compound; symmetry; theory; remark; result
anatase-type zirconium oxide; I4₁/amd, tetragonal; hybrid DFT (HSE06); -; magnetic moment per atom 0.00 Bohr magnetons per atom
V₂CrRbO₇; P2/c, monoclinic; Boltzmann equation in r2SCAN+U; -; "wave-like tunneling fraction of the lattice thermal conductivity at room temperature from the Boltzmann transport equation with r2SCAN+U 8.38 %; average frequency-normalised phonon broadening at room temperature from r2SCAN+U Boltzmann transport calculations 1.59 %"
Sr(IO₃)₂·H₂O; P2₁/c, monoclinic; r2SCAN0; -; magnetic moment per atom 0.00 Bohr magnetons per atom
MnMg₂F₆; P3̄1m, trigonal; r2SCAN+U; the magnetic order is undecided; magnetic moment per atom 0.00 Bohr magnetons per atom